Calculated properties

low-density amorphous InGaZnO$_4$ (4.75 g/cm³), O atom (bonded to 2 In and 1 Ga; 2.71 Å from the defect) at an O vacancy holding two H (charge +2; as one H on metal and a hydroxyl; the missing O was bonded to 2 In and 1 Ga; nearest metals Ga at 1.7 Å, In at 2.0 Å, In at 2.4 Å, Ga at 3.3 Å and Zn at 3.8 Å) / r2SCAN (remark: not checked against measurements; a learned potential made the glass; without the cell's charged background, about 0.2 eV higher per unit of positive charge; with the core hole its sign may differ) / O 1s binding energy shift without final-state effects, relative to the O average in the defect-free film 0.26 eV / O 1s binding energy shift without final-state effects, relative to the same atom in the absence of the defect 0.42 eV